- Cd2ZnS2Se in Imm2, no. 44, (010) slab, 8.3 Å thick film: HSE06@PBE valence band maximum below the vacuum level 6.4 eV
- Sb2Se3, Sn substitutional on Sb in a sheet, site fraction 1/14: DFT-PBE valence band maximum below the vacuum level 5.2 eV